transition-state theory on r2SCAN+rVV10 predicts that MoO2Cl2 adsorbed on a full inhibitor layer of (dimethylamino)trimethylsilane (bound by SiMe3(NMe2) + F* → C2H6N* + SiC3H9F; 2.5 per nm²), less one molecule per cell, on fluorine-functionalized amorphous HfO2 at a coverage of 6.7 F/nm² (supercell area 1.19 nm², p_gas = 10 Pa) (remark: not checked against measurements; one patch of a glass that a learned potential made; the slab has a lower form; with estimated vibrations) has a log10 θ_eq of the intact molecule at 400 °C, neglecting reactions of -3.9.

transition-state theory on rev-vdW-DF2//r2SCAN+rVV10 predicts that Mo(CO)6 adsorbed on a full inhibitor layer of butanethiol (bound by BuSH → C4H9S* + ½ H2; 5.6 per nm²), less one molecule per cell, on clean TiN(100) (supercell area 1.78 nm², p_gas = 10 Pa) (remark: not checked against measurements; the reference layer relaxed to a lower form; with estimated vibrations) has a log10 θ_eq of the intact molecule at 250 °C, neglecting reactions of -10.3.